ωB97M-V//ωB97X-D3(BJ) gives gaseous LaCl3(NCMe) (name: (acetonitrile)trichlorolanthanum) a proportion of N 2p character in the extra electron's orbital at the rearranged anion geometry of 38 %, a proportion of C 2p character in the extra electron's orbital at the rearranged anion geometry of 27 %, a proportion of La 5d character in the extra electron's orbital at the rearranged anion geometry of 9 %, a proportion of C 2s character in the extra electron's orbital at the rearranged anion geometry of 8 %, a fraction of the rearranged anion's excess-electron orbital lying outside the occupied free-atom shells of 9 % and a √⟨r²⟩ for the orbital holding the added electron in the rearranged anion of 1.8 angstrom.